compound, symmetry, case, method, result
RhNi3As2(111), "P4mm, #99", -, "learned potential, on a structure that it relaxed and DFT didn't", adsorption energy of atomic hydrogen with the structure optimized and evaluated by a machine-learning potential -0.50 eV; ΔE_ads of CH3 (ML potential for both geometry optimisation and energy) 0.65 eV; adsorption energy difference E_ads(H) − E_ads(CH3) from MLIP relaxations -1.15 eV
PtMgSi(101), "Pnma, #62", -, "learned potential, on a structure that it relaxed and DFT didn't", adsorption energy of atomic hydrogen with the structure optimized and evaluated by a machine-learning potential -0.13 eV; ΔE_ads of CH3 (ML potential for both geometry optimisation and energy) 0.35 eV; adsorption energy difference E_ads(H) − E_ads(CH3) from MLIP relaxations -0.49 eV
Cu3Mn4As4(101), "I-42m, #121", -, "learned potential, on a structure that it relaxed and DFT didn't", adsorption energy of atomic hydrogen with the structure optimized and evaluated by a machine-learning potential -0.34 eV; ΔE_ads of CH3 (ML potential for both geometry optimisation and energy) 0.75 eV; adsorption energy difference E_ads(H) − E_ads(CH3) from MLIP relaxations -1.08 eV
Ga3Ir(010), "Cmcm, #63", -, "learned potential, on a structure that it relaxed and DFT didn't", adsorption energy of atomic hydrogen with the structure optimized and evaluated by a machine-learning potential -0.39 eV; adsorption energy of atomic oxygen with the structure optimized and evaluated by a machine-learning potential -0.24 eV; E_ads(H) − E_ads(O) (MLIP relaxation and energies) -0.14 eV
CoLaBN(001), "P4/nmm, #129", -, "learned potential, on a structure that it relaxed and DFT didn't", adsorption energy of atomic hydrogen with the structure optimized and evaluated by a machine-learning potential 0.41 eV; ΔE_ads of CH3 (ML potential for both geometry optimisation and energy) 1.21 eV; adsorption energy difference E_ads(H) − E_ads(CH3) from MLIP relaxations -0.80 eV
ZnNi2Ge(001), "P2_1, #4", -, "PET-MAD, on a structure that it relaxed and DFT didn't", adsorption energy of atomic hydrogen with the structure optimized and evaluated by a machine-learning potential -0.56 eV; ΔE_ads of CH3 (ML potential for both geometry optimisation and energy) 0.42 eV; adsorption energy difference E_ads(H) − E_ads(CH3) from MLIP relaxations -0.99 eV
Co2MgEr2(010), "Cmmm, #65", -, "PET-MAD, on a structure that it relaxed and DFT didn't", adsorption energy of atomic hydrogen with the structure optimized and evaluated by a machine-learning potential -0.90 eV; adsorption energy of atomic nitrogen with the structure optimized and evaluated by a machine-learning potential -1.22 eV; E_ads(H) − E_ads(N) (MLIP relaxation and energies) 0.32 eV
B2 GaCo(210), "Pm-3m, #221", -, "learned potential, on a structure that it relaxed and DFT didn't", adsorption energy of atomic hydrogen with the structure optimized and evaluated by a machine-learning potential -0.58 eV; ΔE_ads of CH3 (ML potential for both geometry optimisation and energy) 0.26 eV; adsorption energy difference E_ads(H) − E_ads(CH3) from MLIP relaxations -0.84 eV
LaAgPb, P-62m, (11-21) surface, "PET-MAD, on a structure that it relaxed and DFT didn't", adsorption energy of atomic hydrogen with the structure optimized and evaluated by a machine-learning potential -0.74 eV; ΔE_ads of OH (ML potential for both geometry optimisation and energy) -2.31 eV; adsorption energy difference E_ads(H) − E_ads(OH) from MLIP relaxations 1.57 eV
RuGd4P3(100), "Pm-3m, #221", -, "learned potential, on a structure that it relaxed and DFT didn't", adsorption energy of atomic hydrogen with the structure optimized and evaluated by a machine-learning potential -1.21 eV; ΔE_ads of CH3 (ML potential for both geometry optimisation and energy) -0.10 eV; adsorption energy difference E_ads(H) − E_ads(CH3) from MLIP relaxations -1.11 eV
pyrite-type PtBi2, Pa-3, (100) surface, "PET-MAD, on a structure that it relaxed and DFT didn't", adsorption energy of atomic hydrogen with the structure optimized and evaluated by a machine-learning potential -0.17 eV; ΔE_ads of CO (ML potential for both geometry optimisation and energy) -0.97 eV; adsorption energy difference E_ads(H) − E_ads(CO) from MLIP relaxations 0.79 eV
In2NiNd(010), "Cmcm, #63", -, "learned potential, on a structure that it relaxed and DFT didn't", adsorption energy of atomic hydrogen with the structure optimized and evaluated by a machine-learning potential -0.29 eV; ΔE_ads of CH3 (ML potential for both geometry optimisation and energy) 0.47 eV; adsorption energy difference E_ads(H) − E_ads(CH3) from MLIP relaxations -0.76 eV